First-principles data

HISS run on aluminum substituting for a threefold-coordinated silicon atom bonded to three nitrogen atoms close to the interface of SiO2 on Si3N4, 2.0 Å into the a-Si3N4 from interface 1 (remark: one site in one model; a metastable level in HSE06; the glass itself may hold the carrier; a nearby site is lower; a lower state of another sort isn't counted; the same calculation in HSE06 missed its lab check) finished: (-1/-2) charge transition level above the VBM of amorphous Si3N4 = 4.98 eV, (-2/-3) charge transition level above the VBM of amorphous Si3N4 = 4.75 eV